Simulation summary

rubidium zinc oxide Rb2Zn3O4 in No. 15 by r2SCAN → phononic thermal conductivity κph parallel to the crystallographic a axis at 300 K from the BTE at the r2SCAN level 2.08 W/m·K, lattice thermal conductivity along the b axis at 300 K (BTE, r2SCAN) 2.21 W/m·K, c-axis lattice thermal conductivity at 300 K from the Boltzmann transport equation with r2SCAN 3.06 W/m·K, phonon mean free path at 50% cumulative lattice thermal conductivity at 300 K (BTE, r2SCAN) 25.1 nm, direction-averaged phonon thermal conductivity of the isotopically pure crystal at 300 K from the Boltzmann transport equation with r2SCAN 2.49 W/m·K, relative weight of four-phonon processes in the scattering of heat-conducting phonons at 300 K (r2SCAN Boltzmann transport) 7.8 %
Cl1 I1 Pt1 Te1 in No. 11 by r²SCAN+rVV10 → phononic thermal conductivity κph parallel to the crystallographic a axis at 300 K from the BTE at the r2SCAN level 2.42 W/m·K, lattice thermal conductivity along the b axis at 300 K (BTE, r2SCAN) 3.70 W/m·K, c-axis lattice thermal conductivity at 300 K from the Boltzmann transport equation with r2SCAN 0.99 W/m·K, phonon mean free path at 50% cumulative lattice thermal conductivity at 300 K (BTE, r2SCAN) 11.3 nm, direction-averaged phonon thermal conductivity of the isotopically pure crystal at 300 K from the Boltzmann transport equation with r2SCAN 2.36 W/m·K, relative weight of four-phonon processes in the scattering of heat-conducting phonons at 300 K (r2SCAN Boltzmann transport) 12.0 %
sodium bismuth oxide Na5BiO5 in No. 12 by r2SCAN → phononic thermal conductivity κph parallel to the crystallographic a axis at 300 K from the BTE at the r2SCAN level 4.79 W/m·K, lattice thermal conductivity along the b axis at 300 K (BTE, r2SCAN) 6.86 W/m·K, c-axis lattice thermal conductivity at 300 K from the Boltzmann transport equation with r2SCAN 3.94 W/m·K, phonon mean free path at 50% cumulative lattice thermal conductivity at 300 K (BTE, r2SCAN) 30.2 nm, direction-averaged phonon thermal conductivity of the isotopically pure crystal at 300 K from the Boltzmann transport equation with r2SCAN 5.14 W/m·K, relative weight of four-phonon processes in the scattering of heat-conducting phonons at 300 K (r2SCAN Boltzmann transport) 9.0 %
Ge3 Si1 Te4 in No. 160 by r²SCAN+rVV10 → phononic thermal conductivity κph parallel to the crystallographic a axis at 300 K from the BTE at the r2SCAN level 4.00 W/m·K, lattice thermal conductivity along the b axis at 300 K (BTE, r2SCAN) 4.00 W/m·K, c-axis lattice thermal conductivity at 300 K from the Boltzmann transport equation with r2SCAN 2.76 W/m·K, phonon mean free path at 50% cumulative lattice thermal conductivity at 300 K (BTE, r2SCAN) 15.3 nm, direction-averaged phonon thermal conductivity of the isotopically pure crystal at 300 K from the Boltzmann transport equation with r2SCAN 3.66 W/m·K, relative weight of four-phonon processes in the scattering of heat-conducting phonons at 300 K (r2SCAN Boltzmann transport) 12.1 %
silver copper selenide AgCuSe2 in No. 12 by r²SCAN+rVV10 (remark: without scattering by electrons; metallic, and in good metals electrons carry most of the heat; the lattice part leaves out scattering by electrons, so may be too high) → phononic thermal conductivity κph parallel to the crystallographic a axis at 300 K from the BTE at the r2SCAN level 0.92 W/m·K, lattice thermal conductivity along the b axis at 300 K (BTE, r2SCAN) 2.39 W/m·K, c-axis lattice thermal conductivity at 300 K from the Boltzmann transport equation with r2SCAN 1.54 W/m·K, direction-averaged phonon thermal conductivity of the isotopically pure crystal at 300 K from the Boltzmann transport equation with r2SCAN 1.61 W/m·K, largest principal value of the r2SCAN BTE lattice thermal conductivity tensor at 300 K 2.39 W/m·K
Ca1 Fe1 O1 Se1 in No. 62 by r2SCAN (remark: without scattering by spins) → phononic thermal conductivity κph parallel to the crystallographic a axis at 300 K from the BTE at the r2SCAN level 5.07 W/m·K, lattice thermal conductivity along the b axis at 300 K (BTE, r2SCAN) 5.63 W/m·K, c-axis lattice thermal conductivity at 300 K from the Boltzmann transport equation with r2SCAN 4.00 W/m·K, direction-averaged phonon thermal conductivity of the isotopically pure crystal at 300 K from the Boltzmann transport equation with r2SCAN 4.95 W/m·K, largest principal value of the r2SCAN BTE lattice thermal conductivity tensor at 300 K 5.63 W/m·K
calcium zirconium oxide Ca2Zr3O8 in No. 12 by r2SCAN → phononic thermal conductivity κph parallel to the crystallographic a axis at 300 K from the BTE at the r2SCAN level 5.02 W/m·K, lattice thermal conductivity along the b axis at 300 K (BTE, r2SCAN) 6.61 W/m·K, c-axis lattice thermal conductivity at 300 K from the Boltzmann transport equation with r2SCAN 7.72 W/m·K, phonon mean free path at 50% cumulative lattice thermal conductivity at 300 K (BTE, r2SCAN) 45.3 nm, direction-averaged phonon thermal conductivity of the isotopically pure crystal at 300 K from the Boltzmann transport equation with r2SCAN 6.42 W/m·K, relative weight of four-phonon processes in the scattering of heat-conducting phonons at 300 K (r2SCAN Boltzmann transport) 4.2 %
alpha-strontium metasilicate in No. 15 by r2SCAN → phononic thermal conductivity κph parallel to the crystallographic a axis at 300 K from the BTE at the r2SCAN level 2.66 W/m·K, lattice thermal conductivity along the b axis at 300 K (BTE, r2SCAN) 2.65 W/m·K, c-axis lattice thermal conductivity at 300 K from the Boltzmann transport equation with r2SCAN 3.40 W/m·K, phonon mean free path at 50% cumulative lattice thermal conductivity at 300 K (BTE, r2SCAN) 31.8 nm, direction-averaged phonon thermal conductivity of the isotopically pure crystal at 300 K from the Boltzmann transport equation with r2SCAN 3.01 W/m·K, relative weight of four-phonon processes in the scattering of heat-conducting phonons at 300 K (r2SCAN Boltzmann transport) 7.5 %
defect chalcopyrite zinc aluminum telluride by r2SCAN → phononic thermal conductivity κph parallel to the crystallographic a axis at 300 K from the BTE at the r2SCAN level 6.02 W/m·K, lattice thermal conductivity along the b axis at 300 K (BTE, r2SCAN) 6.02 W/m·K, c-axis lattice thermal conductivity at 300 K from the Boltzmann transport equation with r2SCAN 6.58 W/m·K, phonon mean free path at 50% cumulative lattice thermal conductivity at 300 K (BTE, r2SCAN) 99.9 nm, direction-averaged phonon thermal conductivity of the isotopically pure crystal at 300 K from the Boltzmann transport equation with r2SCAN 6.41 W/m·K, relative weight of four-phonon processes in the scattering of heat-conducting phonons at 300 K (r2SCAN Boltzmann transport) 7.8 %
In2GeSe in I-42d by r2SCAN → phononic thermal conductivity κph parallel to the crystallographic a axis at 300 K from the BTE at the r2SCAN level 6.16 W/m·K, lattice thermal conductivity along the b axis at 300 K (BTE, r2SCAN) 6.16 W/m·K, c-axis lattice thermal conductivity at 300 K from the Boltzmann transport equation with r2SCAN 5.99 W/m·K, phonon mean free path at 50% cumulative lattice thermal conductivity at 300 K (BTE, r2SCAN) 110.2 nm, direction-averaged phonon thermal conductivity of the isotopically pure crystal at 300 K from the Boltzmann transport equation with r2SCAN 6.16 W/m·K, 4-phonon to total scattering rate ratio τ_4ph⁻¹/τ_tot⁻¹ for heat-carrying modes at 300 K (r2SCAN) 17.3 %
chalcopyrite cadmium silicon arsenide by r²SCAN+rVV10 → phononic thermal conductivity κph parallel to the crystallographic a axis at 300 K from the BTE at the r2SCAN level 7.70 W/m·K, lattice thermal conductivity along the b axis at 300 K (BTE, r2SCAN) 7.70 W/m·K, c-axis lattice thermal conductivity at 300 K from the Boltzmann transport equation with r2SCAN 6.88 W/m·K, phonon mean free path at 50% cumulative lattice thermal conductivity at 300 K (BTE, r2SCAN) 198.7 nm, direction-averaged phonon thermal conductivity of the isotopically pure crystal at 300 K from the Boltzmann transport equation with r2SCAN 7.53 W/m·K, relative weight of four-phonon processes in the scattering of heat-conducting phonons at 300 K (r2SCAN Boltzmann transport) 15.4 %
calcium neodymium tantalum oxide Ca2NdTaO6 in No. 7 by r2SCAN → phononic thermal conductivity κph parallel to the crystallographic a axis at 300 K from the BTE at the r2SCAN level 1.85 W/m·K, lattice thermal conductivity along the b axis at 300 K (BTE, r2SCAN) 1.73 W/m·K, c-axis lattice thermal conductivity at 300 K from the Boltzmann transport equation with r2SCAN 1.85 W/m·K, phonon mean free path at 50% cumulative lattice thermal conductivity at 300 K (BTE, r2SCAN) 24.5 nm, direction-averaged phonon thermal conductivity of the isotopically pure crystal at 300 K from the Boltzmann transport equation with r2SCAN 1.83 W/m·K, relative weight of four-phonon processes in the scattering of heat-conducting phonons at 300 K (r2SCAN Boltzmann transport) 21.1 %
aluminum titanium oxide Al4TiO8 in No. 12 by r2SCAN → phononic thermal conductivity κph parallel to the crystallographic a axis at 300 K from the BTE at the r2SCAN level 10.84 W/m·K, lattice thermal conductivity along the b axis at 300 K (BTE, r2SCAN) 30.71 W/m·K, c-axis lattice thermal conductivity at 300 K from the Boltzmann transport equation with r2SCAN 13.76 W/m·K, phonon mean free path at 50% cumulative lattice thermal conductivity at 300 K (BTE, r2SCAN) 34.6 nm, direction-averaged phonon thermal conductivity of the isotopically pure crystal at 300 K from the Boltzmann transport equation with r2SCAN 18.81 W/m·K, relative weight of four-phonon processes in the scattering of heat-conducting phonons at 300 K (r2SCAN Boltzmann transport) 6.0 %
Ba-Mg-Bi compound BaMg5Bi4 in No. 164 by r²SCAN+rVV10 → phononic thermal conductivity κph parallel to the crystallographic a axis at 300 K from the BTE at the r2SCAN level 1.15 W/m·K, lattice thermal conductivity along the b axis at 300 K (BTE, r2SCAN) 1.15 W/m·K, c-axis lattice thermal conductivity at 300 K from the Boltzmann transport equation with r2SCAN 1.23 W/m·K, phonon mean free path at 50% cumulative lattice thermal conductivity at 300 K (BTE, r2SCAN) 8.6 nm, direction-averaged phonon thermal conductivity of the isotopically pure crystal at 300 K from the Boltzmann transport equation with r2SCAN 1.19 W/m·K, relative weight of four-phonon processes in the scattering of heat-conducting phonons at 300 K (r2SCAN Boltzmann transport) 14.0 %
indium aluminum nitride InAl2N3 in No. 36 by r2SCAN → phononic thermal conductivity κph parallel to the crystallographic a axis at 300 K from the BTE at the r2SCAN level 60.91 W/m·K, lattice thermal conductivity along the b axis at 300 K (BTE, r2SCAN) 65.37 W/m·K, c-axis lattice thermal conductivity at 300 K from the Boltzmann transport equation with r2SCAN 64.87 W/m·K, phonon mean free path at 50% cumulative lattice thermal conductivity at 300 K (BTE, r2SCAN) 784.2 nm, direction-averaged phonon thermal conductivity of the isotopically pure crystal at 300 K from the Boltzmann transport equation with r2SCAN 63.91 W/m·K, relative weight of four-phonon processes in the scattering of heat-conducting phonons at 300 K (r2SCAN Boltzmann transport) 3.0 %
wurtzstannite copper zinc silicon selenide by r2SCAN → phononic thermal conductivity κph parallel to the crystallographic a axis at 300 K from the BTE at the r2SCAN level 4.98 W/m·K, lattice thermal conductivity along the b axis at 300 K (BTE, r2SCAN) 4.22 W/m·K, c-axis lattice thermal conductivity at 300 K from the Boltzmann transport equation with r2SCAN 5.42 W/m·K, phonon mean free path at 50% cumulative lattice thermal conductivity at 300 K (BTE, r2SCAN) 163.8 nm, direction-averaged phonon thermal conductivity of the isotopically pure crystal at 300 K from the Boltzmann transport equation with r2SCAN 4.92 W/m·K, 4-phonon to total scattering rate ratio τ_4ph⁻¹/τ_tot⁻¹ for heat-carrying modes at 300 K (r2SCAN) 12.8 %